With r²SCAN, we obtain for B2 Ca1 Na3 Pt6 (P6/mmm, No. 191) a total magnetic moment per atom of 0.00 μB/atom.
Calculations on S1 Se2 Ta7 (P4/nmm, No. 129) with r²SCAN+rVV10 yield a total magnetic moment per atom of 0.00 μB/atom.
With r²SCAN, we obtain for TiPt2Al7 (I4/mmm) a total magnetic moment per atom of 0.00 μB/atom.
Calculations on La1 Pa1 Se2 (R$\bar{3}$m, No. 166) with r²SCAN (remark: the magnetic order is undecided) yield a total magnetic moment per atom of 0.00 μB/atom.